Within HISS, monoclinic MnCo₂Ni₂ (C2/m, monoclinic) (remark: doubtful: the cell and its end members may not have kept one structure) is found to have an energy of mixing from MnNi4 and MnCo4 in the I4/m structure of -77.45 meV/atom.